r²SCAN predicts that Ga3Al2P4Bi (R3m, rhombohedral) has a volume of 22 Å³/atom.
GGA-PBEsol gives CoCu (Pm-3m) a net moment of 0.7 μB/atom.
PET-OMat-S (machine-learned potential) predicts that Ru4FeAl3 (P4/mmm) has a shear modulus (Hill average) of 101.8 GPa, a Young's modulus (Hill average) of 263.5 GPa, a Poisson's ratio (Hill average) of 0.295, a longitudinal speed of sound in a polycrystal of 6.437 km/s, a transverse speed of sound in a polycrystal of 3.473 km/s and an elastic Debye temperature of 487.0 K.
r²SCAN gives MgPt4Zn3 (I4/mmm, tetragonal) an energy of formation of -0.7 eV/atom.
HSE gives ScInO3 (Pmn21, orthorhombic) (using the YScO3 cell parameters) a mean electron mass of 0.34 m_e.
B1WC predicts that SnGeSSe3 (P21/m, monoclinic) (ε_biax = +3% in the (100) plane) has a calculated smallest direct gap of 1.317 eV.
GGA-PBEsol predicts that Mg2Si (Fm-3m) (+2.4% uniaxial strain along [111], other dimensions held) has a lowest optical phonon at the zone centre (negative if imaginary) of 249.7 cm⁻¹.
r²SCAN+rVV10 gives Pt3TeS3Se2 (P3m1, trigonal) (ε_biax = -3% in the (0001) plane) a density of states within about 0.2 eV of the Fermi level of 0.103 states/eV per atom.